Task: estimate the HSE06 result for MgCo3(P2O7)2 (P21/c).
Answer: calculated E_gap 4.4 eV

Task: estimate the r2SCAN+rVV10 result for Bi3InS6 (P21/m).
Answer: calculated E_gap 1.0 eV

Task: estimate the HSE06 result for K3Mg2SnCl9 (P-3m1).
Answer: calculated E_gap 4.2 eV

Task: estimate the HSE06 result for YSiO2N (Cmcm).
Answer: calculated E_gap 5.6 eV